Simulation summary

compound & symmetry & system & functional & remark & result \\
\hline
tetragonal rubidium vanadium fluoride (Rb2VF4) & No. 139 & - & r2SCAN & - & cell volume per atom 17.1 Å³/atom \\
monoclinic Ga1 I2 In1 Se2 & No. 8 & - & rVV10 & - & E_form -0.65 eV/atom \\
monoclinic S3 Se1 Sn1 Zr1 & No. 12 & - & r2SCAN & - & conduction-band effective mass 0.24 m0 \\
cubic gold vanadium selenide (Au3VSe4) & No. 215 & - & WC & - & E_form -0.21 eV/atom \\
FeTaCSe2 & P3m1 & - & HSE06+D3(BJ) & - & stiffness matrix element C33 92.81 GPa; stiffness matrix element C44 32.18 GPa; ν_H 0.249 \\
Ce2PdZnO6 & R-3 & - & PBEsol & - & cell volume per atom 12.1 Å³/atom \\
triclinic intermetallic Au2In7Sn & No. 1 & - & PET-OMat-S (machine-learned potential) & - & incompressibility 48 GPa \\
trigonal intermetallic CoNiCuAl2 & No. 156 & [0001], [1-100] shear strain component = +4.5% & r2SCAN & - & average nearest-neighbor distance 2.374 Å; shortest Ni–neighbor distance in the first coordination shell 2.313 Å; maximum first-shell Ni–neighbour separation r_max 2.635 Å \\
hexagonal intermetallic SrCuBi & No. 194 & - & optB88-vdW & - & frequency of the lowest Γ-point optical mode (negative values denote imaginary frequencies) 21.50 cm^-1 \\
hexagonal xenon (Xe) & No. 194 & - & HSE06+D3 & - & frequency of the lowest Γ-point optical mode (negative values denote imaginary frequencies) 12.26 cm^-1 \\
rhombohedral zirconium aluminum nitride (Zr2AlN) & No. 166 & - & OFR2 & - & E_form -1.18 eV/atom \\
monoclinic intermetallic Mn2Fe2PdCo & No. 10 & - & optPBE-vdW & - & magnetic moment 2.24 μB per atom \\
tetragonal Cu1 In3 P2 Te2 & No. 115 & - & BLYP & doubtful: it includes the strain energy of another functional's geometry & E_form -0.27 eV/atom \\
orthorhombic I1 Se1 Y1 & No. 59 & - & r2SCAN+D3(BJ) & - & cell volume per atom 35.4 Å³/atom \\
CaMgPH & P4/nmm & - & TPSSh & - & calculated E_g (direct) 2.099 eV \\
trigonal As1 Te2 Y3 & No. 164 & - & HSE06 & - & incompressibility 69 GPa \\
W2Al & I4/mcm & - & PBEsol & - & stiffness matrix element C33 410.5 GPa; stiffness matrix element C44 122.9 GPa; intraband plasma frequency ω_p (isotropic average) 3.737 eV; free-carrier plasma energy in the ab plane 2.999 eV; bare c-axis plasma frequency ω_p,c 4.890 eV; product of resistivity and electron mean free path, averaged over directions 14.54 10⁻¹⁶ Ω m² \\
triclinic calcium lanthanum ruthenium oxide (Ca2LaRuO6) & No. 2 & constrained to the Ba2LaRuO6 lattice & PBEsol & doubtful: the cells may differ in a second way, such as a distortion that only some of them made, so their differences needn't come from the stated change; without LO-TO splitting & highest Γ-point phonon frequency 616 cm^-1 \\
orthorhombic titanium ruthenium silicide (Ti2RuSi2) & No. 71 & biaxial ε_∥ = +0.8%, (001) plane & HSE06 & - & DOS within ~0.2 eV of E_F 0.512 states/eV per atom; strain energy 3.026 meV atom⁻¹; average in-plane stress (tensile positive) 3.879 GPa \\
tetragonal intermetallic TaMnIr2 & No. 119 & - & r2SCAN+rVV10 & not the ground state; doubtful: it includes the strain energy of another functional's geometry & E_form -0.51 eV/atom \\
orthorhombic B3 P2 Sb1 & No. 44 & at 4 GPa & r2SCANh & - & calculated E_g 1.18 eV \\
tetragonal In5 N4 Sb1 & No. 82 & - & r2SCAN & without LO-TO splitting & highest Γ-point phonon frequency 525 cm^-1 \\
orthorhombic Mg3 Se1 Te2 & No. 71 & - & LDA & - & E_form -0.92 eV/atom \\
hexagonal C1 N4 Nb4 V1 & No. 187 & - & PBEsol & - & stiffness matrix element C33 820.4 GPa; stiffness matrix element C44 194.3 GPa; ν_H 0.244; isotropic aggregate V_P 8.674 km/s; v_t (polycrystal) 5.049 km/s; θ_D^el 765.4 K \\